Calculated properties

## silicon-I, S_Si–C_Si, charge 0, C3v symmetry, local vibrational mode: the only one, 2-fold degenerate
HSE06 at r²SCAN's lattice results
harmonic vibrational frequency (64-site supercell, single k-point): 812 cm⁻¹

## α-cristobalite SiO2(101) with 4.9 single silanols per nm², band of the bend of OH bonded to Si (one mode per cell) at the reacting site after the step O-H* + InMe3 → O-InMe2* + CH4, 1.6 nm² cell
DFT (PBEsol) results
remark: such values missed their lab check in r2SCAN+rVV10; the product may have lower forms
vibrational frequency in the harmonic approximation: 1085 cm⁻¹